Task: estimate the DD-RSH-CAM result for cadmium-site boron in zincblende CdTe.
Answer: distance from the B atom to its nearest neighbour, Te (charge +1) 2.34 Å and displacement of the B atom from the lattice site (charge +1) 0.03 Å